Calculations on Al(CH3CH(CH2)CH3)3 adsorbed on Al-terminated RuAl(100) precovered with 1.9 acac per nm² (1.61 nm² cell, acac: acetylacetonate) with rev-vdW-DF2 (remark: this method missed its lab check on clean surfaces) yield an adsorption energy E_ads (negative = bound) of -1.86 eV. With rev-vdW-DF2, we obtain for SiCl4 on the Si-terminated (111) facet of TiSi2 (C54 structure) after preadsorption of 8.8 CH3 per nm² (1.36 nm² cell) (remark: this method missed its lab check on clean surfaces; the surface itself rearranges; may include a further rebuilding of the surface) an adsorption energy E_ads (negative = bound) of -0.35 eV and a change in adsorption energy relative to the clean surface (positive = weaker binding) of 0.04 eV. With optB88-vdW//rev-vdW-DF2, we obtain for Al(dmap)(CH3)2 adsorbed on Al/Cu-terminated η2-CuAl(001) (axes b < c < a) (dmap: 1-dimethylamino-2-propoxide) (remark: the same calculation in rev-vdW-DF2 missed its lab check) an adsorption energy E_ads (negative = bound) of -1.99 eV and a formation energy relative to Al(s), CH4(g), H2O(g), NH3(g) and H2(g) of 1.92 eV. Calculations on Ru(acac)3 adsorbed on Ru(0001) precovered with 3.1 C2H5 per nm² (1.59 nm² cell, acac: acetylacetonate) with r2SCAN+rVV10//rev-vdW-DF2 (remark: the same calculation in rev-vdW-DF2 missed its lab check on clean surfaces) yield an adsorption energy E_ads (negative = bound) of -3.24 eV and a change in adsorption energy relative to the clean surface (positive = weaker binding) of 0.56 eV.